When the reaction O-H* + NbF5 → O-NbF4* + HF (first ligand exchange) on hydroxylated monoclinic HfO2(-111), with 2.3 terminal OH and 2.3 bridging OH per nm² (1.31 nm² cell) is calculated with r2SCAN+rVV10, the top of the slab's occupied states referenced to vacuum after the step once any gaseous product has left is -7.57 eV, the post-reaction slab LUMO (vs. vacuum, any volatile product removed) is -3.70 eV and the reaction-induced change in the cell's outward surface dipole, with any gaseous byproduct removed, relative to the surface before the step is -0.39 e Å.